Computed values

| crystal | case | theory | remark | Mayer's bond order for the new aluminum-oxygen bond in the first-listed product |
|---|---|---|---|---|
| gas-phase reaction Al(CH3CH(CH3)O)(CH3)2 + Si(OH)2(OSiH3)2 → Al(OSi(OH)(OSiH3)2)(CH3)2 + CH3CH(CH3)OH | second reactant: a molecular model of a geminal silanol; surface modeled: silica | ωB97X-D3(BJ) | the new group bends back onto the metal, which a surface may not allow | 0.83 |